First-principles data

* ScNiCu2 in #139: DFT-r2SCAN elastic stiffness C11 166 GPa, elastic stiffness C12 128 GPa, elastic stiffness C13 106 GPa, elastic stiffness C33 193 GPa, elastic stiffness C44 73.8 GPa, elastic stiffness C66 11.7 GPa
* Y2Fe3Ru in #194: DFT-r2SCAN Y 4d projected DOS at the Fermi level (states/eV per Y atom) 0.47, Fe 3d projected DOS at the Fermi level (states/eV per Fe atom) 0.64, Ru 4d projected DOS at the Fermi level (states/eV per Ru atom) 0.47
* Hf2Ni3AgAl2 in #156: DFT-r2SCAN ρλ product along the least favorable axis 152 ×10⁻¹⁶ Ω m²
* NaLiReCl6 in #163: DFT-r2SCAN formation enthalpy -1.43 eV per atom
* Sr2Pt3AgAs4 in #115: DFT-r2SCAN average Bader charge of Sr 1.45 e, average Bader charge of Pt -0.75 e, average Bader charge of Ag 0.02 e, average Bader charge of As -0.17 e
* CsNdTe2 in #166: r²SCAN+rVV10 shifted to the HSE06 gap long-wavelength limit of the optical refractive index n∞ 2.47, high-frequency dielectric constant 6.10, real refractive index (589 nm) 2.79, zero-frequency electronic birefringence Δn(0) 0.129, birefringence value (Δn) at λ = 589 nm 0.249, photon energy at which the direct absorption coefficient reaches 1 μm⁻¹ 2.63 eV
* InGa4Te7 in #31: r²SCAN+rVV10 electron density-of-states effective mass 1.9 m_0, effective DOS Nc (T = 300 K) 6.6e+19 cm⁻³, CB1–CB2 separation within the CBM spin channel 0.00 eV, hole effective mass mp* 2.2 m_0, hole density-of-states effective mass 2.9 m_0, valence-band effective DOS at 300 K 1.2e+20 cm⁻³
* C11H15ClN2O3S in #2: DFT-HSE06 theoretical minimum direct energy gap 4.49 eV, theoretical band gap including spin-orbit coupling 4.47 eV
* BaPd2Bi in #59: r²SCAN+rVV10 mean atomic volume 26.3 Å^3/atom
* BaSr3Nb4O12 in #123: DFT-r2SCAN nearest-neighbour bond length d(Nb–O) 2.01 Å, nearest-neighbour bond length d(Sr–O) 2.83 Å, nearest-neighbour bond length d(Ba–O) 2.87 Å
* Cs4RbCuSb2 in #166: r²SCAN+rVV10 ab-plane hole mass 1.3 m_0, effective mass of holes in the c direction 1.1 m_0
* HoHTe in #187: DFT-r2SCAN mean atomic volume 19.1 Å^3/atom